GGA-PBEsol gives the v_{Ru}× defect (site 1 of 3) in Sc4Ru3Pd [P4/mmm] (32-atom cell) a density of states within about 0.4 eV of the Fermi level of 0.574 states/eV per atom.